Computed values

Calculations on As$_2$BeGeNa$_2$ (P3m1) with DFT (PBEsol) yield a heat of formation of -0.31 eV/atom.
Calculations on AsB$_4$GaSb$_4$ (R3m) with PET-OMAD-S (machine-learned potential) yield a heat of formation of 0.25 eV/atom.
With TM, we obtain for Ru4CuGa5 (P4/mmm) (remark: doubtful: it includes the strain energy of another functional's geometry) a heat of formation of -0.36 eV/atom.
With DFT (r2SCAN), we obtain for titanite-type CaGe$_2$O$_5$ (C2/c) a heat of formation of -2.32 eV/atom.
With DFT (r2SCAN), we obtain for BeMg$_3$N$_2$O (P4/mmm) a heat of formation of -1.49 eV/atom.
With DFT (PBEsol), we obtain for ScNi4Zn (F-43m) a heat of formation of -0.42 eV/atom.
Calculations on BaC$_5$LaTi$_2$ (P4/mmm) with DFT (LDA) (remark: doubtful: it includes the strain energy of another functional's geometry) yield a heat of formation of 0.51 eV/atom.
With TM, we obtain for Sc4CuSeS2 (P2/m) a heat of formation of -1.41 eV/atom.